When the V$_\text{O}$ (q = 0) defect (next to 4 Li and 1 Ti) in Li$_{8}$TiO$_{6}$ in P6$_{3}$cm, hexagonal (30-atom cell, from the pure elements) is calculated with DFT-PBEsol, the E$_{form}$ is 6.42 eV. When a (001) slab of scheelite-type PbWO$_{4}$ in I4$_{1}$/a, tetragonal (8.9 Å film) is calculated with DFT-PBEsol, the CBM depth below vacuum is 4.03 eV. When a nanosheet of 3R-MoSe$_{2}$ in R3m, rhombohedral (3 layers) is calculated with DFT (LDA) (remark: doubtful), the ionization energy is 5.01 eV. We ran DFT (LDA) on the V$_\text{Sb}$ (q = 0) defect (site 2 of 2) in ordered Sb$_{2}$S$_{1.5}$Te$_{1.5}$ in P$\bar{1}$, triclinic (30-atom cell, from the pure elements) and found that its E$_{form}$ is 1.53 eV. We ran DFT-PBEsol on the V$_\text{Sc}$ (q = 0) defect (site 2 of 3) in Sc$_{3}$InGa$_{2}$N$_{6}$ in Cm, monoclinic (24-atom cell) (remark: doubtful: the moment doesn't fit the electron count, so bands are partly filled on this k-mesh) and found that its net spin magnetisation per cell is 0.782 μ_B and its largest atomic spin magnetic moment is 0.092 μ_B. When ordered W$_{0.75}$Mo$_{0.25}$Si$_{2}$ in Cmmm, orthorhombic is calculated with PET-MAD-S 1.6 (machine-learned potential) (remark: without LO-TO splitting), the highest Γ-point phonon frequency is 443 cm-1. We ran DFT-PBE on a thin (001)-oriented layer of SiO$_{2}$ (about 8 Å thick, with Sn for the outermost Si) and found that its CBM depth below vacuum is 4.46 eV. We ran DFT-r2SCAN on CuZr in R-3m and found that its average DOS within approximately ±0.4 eV of the Fermi level is 1.092 states/eV per atom.